Calculated properties

| Crystal | Space group | Theory | Effective mass of electrons [m_e] |
|---|---|---|---|
| SnCd2SiSb4 | I-4, tetragonal | TASK | 0.04 |
| BaGa2O4 | I41/a | GGA-PBEsol | 0.31 |